{"formula": "LiGaSiTeSe3", "sg": "P1, No. 1", "xc": "r²SCAN+rVV10", "calculated energy band gap [eV]": 2.42}
{"formula": "LiCd8Be6AlTe16", "sg": "P-4, No. 81", "xc": "hybrid DFT (HSE06)", "calculated energy band gap [eV]": 2.31}
{"formula": "WB2O6", "sg": "Pmn21, No. 31", "xc": "DFT (r2SCAN)", "calculated energy band gap [eV]": 3.53}
{"formula": "Ir4Cu2Ga9", "sg": "Cm", "case": "no spin", "xc": "DFT (r2SCAN)", "calculated energy band gap [eV]": 0.00}
{"formula": "pyrochlore thallium niobate", "xc": "DFT (r2SCAN)", "calculated energy band gap [eV]": 0.61}
{"formula": "lithium lanthanum antimonide (Li3LaSb2)", "sg": "P-3m1, No. 164", "xc": "hybrid DFT (HSE06)", "calculated energy band gap [eV]": 0.44}
{"formula": "CaPbMgWO6", "sg": "Pc", "xc": "hybrid DFT (HSE06)", "calculated energy band gap [eV]": 3.64}
{"formula": "coesite (silica)", "xc": "r²SCAN+rVV10", "calculated energy band gap [eV]": 6.51, "expt.": "SiO2 (phase not stated): band gap = 9.0 eV (300 K)"}
{"formula": "lead gadolinium oxide (PbGd8O13)", "sg": "C2/m, No. 12", "xc": "hybrid DFT (HSE06)", "calculated energy band gap [eV]": 3.14}
{"formula": "γ-tricalcium phosphate", "xc": "DD-r²SCANH", "calculated energy band gap [eV]": 9.46}
{"formula": "La2(CN2)3", "sg": "R-3c", "xc": "DFT (r2SCAN)", "calculated energy band gap [eV]": 4.09}
{"formula": "Cu2MgGeO4", "sg": "C2/m, No. 12", "xc": "DFT (r2SCAN)", "calculated energy band gap [eV]": 1.08}